Computed values

VTa2N3 [P-6m2, #187]
functional: rSCAN
ΔHf: -1.3 eV atom⁻¹

BiNbC2 [P63mc]
functional: r²SCAN+D3(BJ)
ΔHf: 0.7 eV atom⁻¹